Simulation summary

rutile tin dioxide, Zn at the Sn position neighboring Ta at the Sn position (Zn_Sn–Ta_Sn), charge 0, spin 1/2, about Cs symmetry, nucleus: Sn with 6 O at 2.01 to 2.14 Å, 2.14 Å from the atom with the most spin | HSE06 | net spin on the atom (in its Voronoi cell) -0.006 electrons | net s spin on the atom (in its PAW sphere) -0.004 electrons | net p spin on the atom (in its PAW sphere) -0.007 electrons | net d spin on the atom (in its PAW sphere) -0.002 electrons | net f spin on the atom (in its PAW sphere) 0.001 electrons
zinc-blende SiGe (F4̄3m), Mn at the Si position (Mn_Si), an ordered alloy, charge +1, spin 1, about Td symmetry, nucleus: Si with 4 Ge at 2.40 Å, 6.8 Å from the atom with the most spin, mean of 12 alike | r2SCAN on HSE06 geometries (remark: may be spin-contaminated) | net spin on the atom (in its Voronoi cell) -0.002 electrons
monoclinic HfO2 (P21/c), Nb on Hf's site next to Sn on Hf's site, charge 0, spin 1/2, about C1 symmetry, nucleus: Hf with 7 O at 2.05 to 2.26 Å, 4.04 Å from the atom with the most spin | r2SCAN on HSE06 geometries | net spin on the atom (in its Voronoi cell) 0.005 electrons
4H-silicon carbide, Ge at the Si position neighboring Be at the Si position (Ge_Si–Be_Si), 4H polytype, charge -1, spin 1/2, on the hexagonal site of Si and the hexagonal site of Si, about C1 symmetry, nucleus: Si with 4 C at 1.85 to 1.90 Å, 1.85 Å from the atom with the most spin, mean of 2 alike | HSE06 | net spin on the atom (in its Voronoi cell) 0.004 electrons | net s spin on the atom (in its PAW sphere) -0.003 electrons | net p spin on the atom (in its PAW sphere) -0.007 electrons | net d spin on the atom (in its PAW sphere) 0.009 electrons
antiferrodistortive strontium titanate, Cr at the Ti position (Cr_Ti), charge 0, spin 1, about C1 symmetry, nucleus: Ti with 6 O at 1.87 to 2.06 Å, 3.86 Å from the atom with the most spin, mean of 2 alike | HSE06 (remark: some of the distortion may be the host's own) | net spin on the atom (in its Voronoi cell) 0.003 electrons | net p spin on the atom (in its PAW sphere) -0.001 electrons | net d spin on the atom (in its PAW sphere) 0.003 electrons
wurtzite AlN (P63mc), Ta on Al's site, charge -1, spin 3/2, about Cs symmetry, nucleus: Al with 4 N at 1.85 to 1.92 Å, 2.93 Å from the atom with the most spin, mean of 2 alike | PBEsol on HSE06 geometries (remark: sensitive to the k-mesh) | net spin on the atom (in its Voronoi cell) 0.043 electrons
α-gallium nitride, Sc at the Ga position neighboring Mn at the Ga position (Sc_Ga–Mn_Ga), charge +2, spin 1, about Cs symmetry, nucleus: Sc with 4 N at 2.04 to 2.14 Å, part of the defect, 3.18 Å from the atom with the most spin | DD-PBE0 on HSE06 geometries | net spin on the atom (in its Voronoi cell) 0.010 electrons
bixbyite yttrium oxide, Sc at the Y position (Sc_Y), charge +1, spin 1/2, on the Y site with 6 O at a mean 2.28 Å, about C1 symmetry, nucleus: Y with 6 O at 2.16 to 2.64 Å, 2.64 Å from the atom with the most spin | DD-PBE0 on HSE06 geometries | net spin on the atom (in its Voronoi cell) 0.000 electrons